Calculated properties

At the rev-vdW-DF2 level, the reaction Co(CO)3* → Co(CO)2* + CO* on Si-terminated CoSi2(111) precovered with 2.7 Co per nm² (1.12 nm² cell) shows a Co-C bond length in the transition state (breaking bond) of 2.11 Å, an imaginary frequency of the transition state (magnitude, rigid slab) of 139 1/cm, a Q_ads^TS (Bader, net) of -0.46 e and a ZPE correction to the forward barrier of 0.01 eV.